Task: estimate the OFR2 result for a neutral vacant In site (site 1 of 3) in Al2As2In3N3 (space group Cm) (30-atom cell).
Answer: average DOS within approximately ±0.4 eV of the Fermi level 0.233 states/eV per atom

Q: What does r2SCAN give for Ni substituting for Pd (8-fold site) in Mg3Pd4Al2 (space group P-3m1) (1 in 16)?
A: The average DOS within approximately ±0.4 eV of the Fermi level is 0.363 states/eV per atom.

Task: estimate the r2SCAN+SOC result for As substituting for P in CNP2Ti4 (space group P-3m1) (1 in 8).
Answer: average DOS within approximately ±0.4 eV of the Fermi level 0.415 states/eV per atom

Task: estimate the r2SCAN+SOC result for a neutral vacant Mg site (site 1 of 2) in ordered MgHf0.5Zr0.5Rh2 (space group P4/mmm) (32-atom cell).
Answer: average DOS within approximately ±0.4 eV of the Fermi level 0.278 states/eV per atom

Task: estimate the HSE06 result for O substituting for N in Zr3GeN (space group Cmcm) (1 in 6).
Answer: average DOS within approximately ±0.4 eV of the Fermi level 0.335 states/eV per atom

Q: What does PBEsol give for Si substituting for C (site 3 of 3) in C3NbTaW2 (space group R3m) (1 in 12)?
A: The average DOS within approximately ±0.4 eV of the Fermi level is 0.437 states/eV per atom.

Task: estimate the r2SCAN-L result for Ir2Co (space group C2/m).
Answer: average DOS within approximately ±0.4 eV of the Fermi level 1.159 states/eV per atom, spin polarization near the Fermi level -3.67 % and maximum spin magnetic moment on a single atom 1.617 Bohr magnetons

Q: What does MS-PBEl give for neutral antisite Ti on the Zr sublattice in ordered Hf0.2Zr0.4Ti0.4N (space group Immm) (50-atom cell)?
A: The average DOS within approximately ±0.4 eV of the Fermi level is 0.403 states/eV per atom.

Task: estimate the PBEsol result for B substituting for N in Z-phase CrNNb (1 in 8).
Answer: average DOS within approximately ±0.4 eV of the Fermi level 0.421 states/eV per atom

Q: What does HSE06 give for Sc3SiTe2 (space group C2/m)?
A: The average DOS within approximately ±0.4 eV of the Fermi level is 0.340 states/eV per atom.

Q: What does r2SCAN give for CoNi2Zn (space group I4/mmm)?
A: The average DOS within approximately ±0.4 eV of the Fermi level is 0.751 states/eV per atom, the spin polarization near the Fermi level is -62.23 % and the maximum spin magnetic moment on a single atom is 1.987 Bohr magnetons.

Q: What does r2SCAN give for PdTa (space group P4/mmm)?
A: The average DOS within approximately ±0.4 eV of the Fermi level is 0.682 states/eV per atom.